1. neutral Be atom interacting with a neutral Re atom in vacuum, lowest state identified, negative values mean the rhenium end is negative: scalar-relativistic r2SCAN net electric dipole at a pair distance of 0.15 Å 0.35 D, net electric dipole at a pair distance of 0.2 Å 0.42 D, net electric dipole at a pair distance of 0.25 Å 0.90 D, net electric dipole at a pair distance of 0.3 Å 1.11 D, net electric dipole at a pair distance of 0.35 Å 1.29 D, net electric dipole at a pair distance of 0.4 Å 1.42 D
2. splitting of CHCC* into co-products CH* and C2* on the (0001) face of cobalt: optB88-vdW//rev-vdW-DF2 (remark: not checked against measurements) surface reaction energy ΔE, each adsorbate in its own cell 0.10 eV
3. an O vacancy holding two H in amorphous In-Ga-Zn oxide (In:Ga:Zn = 5:1:3), mean over sites: HISS + transition-state theory with r2SCAN prefactors (remark: a learned potential made the glass; not checked against measurements; a larger cell would probably lower r2SCAN's barrier at most sites) log10 k, k in s⁻¹, for the lowest-barrier conversion of two H on metals into one H on metal and one hydroxyl, charge state 0, 100 °C -6.2, log10 k, k in s⁻¹, for the lowest-barrier conversion of two H on metals into one H on metal and one hydroxyl, charge state 0, 250 °C -0.7, log10 k, k in s⁻¹, for the lowest-barrier conversion of two H on metals into one H on metal and one hydroxyl, charge state 0, 400 °C 2.4
4. wurtzite AlN with Sc on 25% of the cation sites, (0001) film at +1% biaxial strain, one quasi-random Al36Sc12N48 cell: DFT-LDA (remark: the same calculation in r2SCAN+rVV10 missed its lab check) electromechanical coupling coefficient k_t² 25.5 %
5. non-crystalline In–Ga–Zn oxide with [In]:[Ga]:[Zn] = 1:3:2, O atom (of those within 4 Å) whose 1s level changes most at an O vacancy holding one H (charge -1; with two electrons trapped on metals): HSE06 ΔSCF on r2SCAN geometries (remark: not checked against measurements; a learned potential made the glass; some sites may ionize in a larger cell; some sites aren't minima in HSE06; some sites include a lasting rearrangement of the glass; most sites are probably less stable than at charge +1) 1-sigma scatter of the oxygen 1s core-electron binding energy shift (ΔCEBE) across 17 sites 0.48 eV
6. SiCl overlayer on tetragonal WSi₂(112) with Si termination, in-plane cell area 1.24 nm²: r2SCAN+rVV10//rev-vdW-DF2 (remark: not checked against measurements) integral formation energy per adsorbate at 0.8 nm⁻² coverage, vs. SiH₄(g), HCl(g) and H₂(g) -1.16 eV, integral formation energy per adsorbate at 3.2 nm⁻² coverage, vs. SiH₄(g), HCl(g) and H₂(g) -1.35 eV, integral formation energy per adsorbate at 8.0 nm⁻² coverage, vs. SiH₄(g), HCl(g) and H₂(g) -1.23 eV
7. C at the asymmetric 52.2° grain boundary (3 -4 0)/(2 -11 10) (Σ75) in CsCl-type RuAl, lowest arrangement found, 4.5 solute atoms per nm²: GGA-PBEsol (remark: not checked against measurements; the solute changed the boundary's structure; a lower structure may exist) average segregation energy per solute atom relative to the most stable site in bulk RuAl (negative if bound) -1.26 eV
8. the gas-phase abstraction CuI + CH3 → Cu + CH3I: ωB97M-V//ωB97X-D3(BJ) Eckart tunneling coefficient of the highest-lying transition state at 100 °C 1, Eckart tunneling coefficient of the highest-lying transition state at 200 °C 1, Eckart tunneling coefficient of the highest-lying transition state at 300 °C 1, Eckart tunneling coefficient of the highest-lying transition state at 400 °C 1
9. the reaction SiCl2OC(CH3)(CHC(CH3)(O))* → acac* + SiCl2* on Si-terminated MnP-type RhSi(011) (axes b < a < c), acac: acetylacetonate: harmonic transition-state theory on RPBE//rev-vdW-DF2 (remark: the saddle has no imaginary mode on a rigid slab) log10 k_fwd (s⁻¹) at 200 °C 7.3, log10 k_fwd (s⁻¹) at 300 °C 8.6, log10 k_fwd (s⁻¹) at 400 °C 9.4, log10(k_rev/s⁻¹) at 300 °C, per site at unit coverages 11.1
10. non-crystalline In–Ga–Zn oxide with [In]:[Ga]:[Zn] = 4:1:1, O atom (bonded to 3 In and 1 Zn at 2.06 to 2.48 Å), sample 4, generated by quenching, no defect introduced: r²SCAN (remark: such values missed their lab check; a learned potential made the glass) NQCC C_Q for ¹⁷O 4.12 MHz, quadrupole asymmetry parameter η 0.38
11. bare (0001) surface of α-Al₂O₃, ordered monolayer of the carboxylic acid C13H23F3O2 (R-COOH → RCOO* + H*, R = 12,12,12-trifluorododecyl, H* on a surface anion), surface density 3.83 molecules per nm², 3 in each cell: BEEF-vdW on rev-vdW-DF2 geometries (remark: this kind of calculation missed its lab check; such changes were mostly too negative; includes a rearrangement of the surface; a surface atom has sunk, which raises the work function, and another form may be as low) work function change upon coating (vacuum level shift, no band bending) 1.78 eV
12. non-crystalline In–Ga–Zn oxide with [In]:[Ga]:[Zn] = 1:1:4, In atom (neighbours O at 2.08, 2.10, 2.14, 2.18 and 2.41 Å; nearest metal Zn at 3.23 Å; 2.12 Å from the defect) at an O vacancy (charge +2; the missing O was bonded to 1 In, 1 Ga and 1 Zn; nearest metals Ga at 1.9 Å, In at 2.1 Å, Zn at 2.3 Å, Zn at 3.2 Å and Zn at 3.3 Å): r²SCAN (remark: not checked against measurements; a learned potential made the glass; includes a lasting rearrangement of the glass; without the cell's charged background, about 0.2 eV higher per unit of positive charge; with the core hole its sign may differ) initial-state indium 1s core-electron binding energy minus its mean value in the film without defects 0.53 eV, initial-state In 1s core-level shift (CLS) from the same atom's binding energy in the pristine structure 0.51 eV
13. clean tungsten (110) surface, ordered monolayer of the phosphonic acid C12H24F3O3P (R-PO(OH)2 → RPO3H* + ½ H2, R = 12,12,12-trifluorododecyl), surface density 4.72 molecules per nm², 1 in each cell: r2SCAN+rVV10 on rev-vdW-DF2 geometries (remark: this kind of calculation missed its lab check; such changes were mostly too negative) work function shift ΔΦ on coating -1.75 eV
14. non-crystalline In–Ga–Zn oxide with [In]:[Ga]:[Zn] = 2:1:2, In atom (bonded to 5 O; to 6 O without the defect; 2.35 Å from the defect) at an O vacancy holding one H (charge +1; as H on metal; the missing O was bonded to 2 In and 2 Zn; nearest metals In at 2.1 Å, In at 2.3 Å, Zn at 2.5 Å, Zn at 3.1 Å and In at 3.7 Å): LAK on r2SCAN geometries (remark: such values missed their lab check, which had only other elements; a learned potential made the glass) nuclear quadrupole interaction constant C_Q(¹¹⁵In) -152 MHz
15. hydroxylated monoclinic ZrO2(-111), with 4.5 bridging OH per nm², reaction O-H* + Ru(tmm)(CO)3 → O-Ru(CO)3(tmm·H)* (Ru(tmm)(CO)3 = tricarbonyl(trimethylenemethane)ruthenium) at a full inhibitor layer of trimethoxy(propyl)silane (bound by Si(nPr)(OMe)3 + H* → SiC5H13O2* + CH4O; 2.3 per nm²), less one molecule per cell,, 1.33 nm² cell, gas at 10 Pa: transition-state theory on r2SCAN+rVV10 (remark: not checked against measurements; from a constrained structure, not a true saddle; the true top may be higher; with estimated vibrations) Arrhenius activation energy at 250 °C, relative to the adsorbed state 1.23 eV, log10 of the first-order pre-exponential factor for reaction of the adsorbed species in s⁻¹ at 250 °C 12.5, log10 of the first-order rate constant for reaction of the adsorbed species, in s⁻¹, at 250 °C 0.6, log kb (base 10, backward reaction, s⁻¹) at 250 °C 8.7, log10 of the site-normalized forward reaction rate in s⁻¹ at 250 °C, treating the reaction as irreversible -1.8
16. polar orthorhombic (Pca21) ZrO2 with La on 6.25% of the cation sites and compensating vacancies on 1.56% of the O sites, (111) film at +2% biaxial strain, one quasi-random Zr30La2O63 cell, single domain, axis 1 the long one and 3 along the polarization as counted from fluorite: DFT-LDA (remark: not checked against measurements) stiffness tensor element c44 74 GPa, stiffness tensor element c55 63 GPa, stiffness tensor element c66 91 GPa